Simulation summary

Q: What does DFT-r2SCAN give for the C2 N1 Ta4(0001) surface (space group #166)?
A: The surface energy is 2.09 J/m².

Q: What does the Boltzmann equation for a metal (r2SCAN, scaled by Ziman's formula, with PBEsol's spin-orbit correction) give for Ta2BC (space group R-3m) (spin-orbit: if heavy)?
A: The phonon-limited resistivity at 77 K from the Ziman formula (r2SCAN, including any spin-orbit correction) is 2.82 micro-ohm cm.